[mBEEF] tetragonal NbTa3 [P4/mmm, #123], neutral missing Ta atom (next to 4 Nb and 4 Ta), 32-atom cell, Ta-rich growth conditions (remark: doubtful: it includes the strain energy of another functional's geometry): formation energy E_f = 2.99 eV
[DFT (PBEsol)] tetragonal Sn3Mg4Ba2Sb [P-4m2, #115], neutral Ar in an interstitial position, 30-site supercell, all Δμ = 0 relative to the elemental phases: formation energy E_f = 3.47 eV